First-principles data

Crystal	Space group	Theory	Result
Pd5AgAu4	P4/mmm	DFT-r2SCAN	nearest-neighbour Pd–Ag distance 2.83 Å; nearest-neighbour Pd–Au distance 2.83 Å
Sc2CH2	P-3m1	DFT-r2SCAN	nearest-neighbour Sc–H distance 2.12 Å; nearest-neighbour Sc–C distance 2.30 Å
In3GaBi	P21/m	r2SCAN+rVV10	Ga–Ga nearest-neighbor distance 2.68 Å; nearest-neighbour In–Ga distance 2.86 Å; nearest-neighbour In–Bi distance 3.15 Å
SrV3(BO3)4	P1	r2SCAN+U	nearest-neighbour B–O distance 1.34 Å; nearest-neighbour V–O distance 1.87 Å; nearest-neighbour Sr–O distance 2.48 Å
KCuScSe3	P21/m	r2SCAN+rVV10	nearest-neighbour Cu–Se distance 2.39 Å; nearest-neighbour Sc–Se distance 2.68 Å; nearest-neighbour K–Se distance 3.25 Å
CaPd4CuGa2	R-3m	DFT-r2SCAN	nearest-neighbour Pd–Cu distance 2.47 Å; nearest-neighbour Pd–Ga distance 2.56 Å; nearest-neighbour Ca–Pd distance 3.02 Å
NpNi	Fd-3m	DFT-r2SCAN	Ni–Ni nearest-neighbor distance 2.69 Å; Np–Np nearest-neighbor distance 2.69 Å
Au2TiSn	P4/mmm	DFT-r2SCAN	Au–Au nearest-neighbor distance 2.92 Å; nearest-neighbour Ti–Sn distance 2.92 Å
RbYAuTe3	Cmcm	r2SCAN+rVV10	nearest-neighbour Au–Te distance 2.74 Å; nearest-neighbour Y–Te distance 3.07 Å; nearest-neighbour Rb–Te distance 3.63 Å
Sr2La6Cu7FeO20	Pm	r2SCAN+U	nearest-neighbour Cu–O distance 1.87 Å; nearest-neighbour Fe–O distance 1.94 Å; nearest-neighbour La–O distance 2.47 Å; nearest-neighbour Sr–O distance 2.58 Å
Pd(AsF6)Cl	P1	r2SCAN+rVV10	nearest-neighbour As–F distance 1.70 Å; nearest-neighbour Pd–F distance 2.07 Å; nearest-neighbour Pd–Cl distance 2.31 Å
Cu(O2)F	Pmn21	DFT-r2SCAN	O–O nearest-neighbor distance 1.30 Å; nearest-neighbour Cu–O distance 1.91 Å; nearest-neighbour Cu–F distance 1.96 Å